First-principles data

DFT-r2SCAN run on Ca3Ni2Ge4 [C2/m] finished: Ni 3d orbital occupancy per atom = 8.9, nickel 3d band centre (filled states only, Fermi level at zero) = -2.02 eV, Ge 4s orbital occupancy per atom = 1.6, germanium 4s band centre (filled states only, Fermi level at zero) = -8.62 eV, Ge 4p orbital occupancy per atom = 3.4, germanium 4p band centre (filled states only, Fermi level at zero) = -2.69 eV